Calculated properties

At the GGA-PBEsol level, the band of the O-H stretch of hydrogen-bonded OH bonded to Hf and Si (one mode per cell) at the reacting site before the step O-HfCl3* + H2Se → O-HfCl2(SeH)* + HCl (earlier: HfCl4 binds at O-H and loses Cl as HCl) on α-cristobalite SiO2(101) with 4.9 single silanols per nm² (1.6 nm² cell) (remark: not checked against measurements; rough, from few k-points) shows an infrared intensity (per cell, summed over both in-plane directions) of 920 km/mol.